## hexagonal PtRu5 in P-62m, neutral Ru_Pt defect, supercell of 36 atoms, under ruthenium-rich conditions
MACE-MPA-0 (machine-learned potential) results
formation energy: 0.0 eV

## monoclinic CrHO2 in Cc, neutral O_i defect, 32-atom cell, μi = μi(pure element)
LDA results
remark: doubtful: it includes the strain energy of another functional's geometry
formation energy: 2.0 eV

## tetragonal CHf4N4Ti in I4/m, neutral C_i defect, 30-atom cell, μi = μi(pure element)
SevenNet-0 (machine-learned potential) results
formation energy: 2.3 eV

## orthorhombic In2S4Sc in Imma, neutral V_S defect (next to 2 In and 2 Sc), 28-atom cell, μi = μi(pure element)
LDA results
remark: doubtful: it includes the strain energy of another functional's geometry
formation energy: 2.3 eV

## tetragonal Ir4Mg3Ta in P4/mmm, neutral V_Mg defect (site 1 of 3), 32-atom cell, μi = μi(pure element)
OFR2 results
remark: doubtful: it includes the strain energy of another functional's geometry
formation energy: 3.7 eV

## monoclinic Co6Hf2Si6Zr in C2/m, neutral V_Hf defect, 30-atom cell, μi = μi(pure element)
HSE06 results
remark: doubtful: it includes the strain energy of another functional's geometry
formation energy: 4.4 eV

## tetragonal GaSb2Ti5 in I4/mcm, neutral Ga_Ti defect (6-fold site), 32-atom cell, μi = μi(pure element)
LDA results
remark: doubtful: it includes the strain energy of another functional's geometry
formation energy: 1.4 eV

## tetragonal La2MgY in P4mm, neutral La_Mg defect, 32-atom cell, μi = μi(pure element)
r2SCAN results
formation energy: 0.6 eV